methylated amorphous SiO₂ with 2.8 Si-CH₃/nm² and 1.4 OH/nm² (model of SiOCH), reaction O-H* + Ru(EtCp)(NC4H4) → O-Ru(EtCp)* + pyrrole (Ru(EtCp)(NC4H4) = (ethylcyclopentadienyl)(pyrrolyl)ruthenium), cell footprint 1.45 nm², gas pressure set to 10 Pa by transition-state theory on HSE06-D3(BJ)//r2SCAN+rVV10 (remark: r2SCAN+rVV10 missed its lab check on sticking probabilities; one patch of a glass that a learned potential made; the slab may have a lower form) -> Arrhenius E_a of the reaction from the adsorbed state at 250 °C 1.41 eV, log10(k/s⁻¹) from the adsorbed state at 250 °C -1.3, log10 of the reverse rate constant in s⁻¹ at 250 °C 8.5, log10 of the reaction probability per surface collision at 250 °C -10.7
bare Ru(0001), reaction AlMe3 → C3H8Al* + H* (by C-H scission; AlMe3 = trimethylaluminium) at a full inhibitor layer of butanethiol (bound by BuSH → C4H9S* + ½ H2; 5.7 per nm²), less one molecule per cell,, 1.57 nm² cell, gas at 10 Pa by transition-state theory on optB88-vdW//r2SCAN+rVV10 (remark: not checked against measurements; from a constrained structure, not a true saddle; the top may be a constrained point on the way into the layer; with estimated vibrations) -> Arrhenius E_a of the reaction from the adsorbed state at 250 °C 0.30 eV, log10(k/s⁻¹) from the adsorbed state at 250 °C 7.6, log10 of the reaction probability per surface collision at 250 °C -4.0